First-principles data

r²SCAN predicts that C15b MgLaNi4 has an a of 7.073 Å. Measurements on it find a = 7.179 Å (MgCu4Sn type).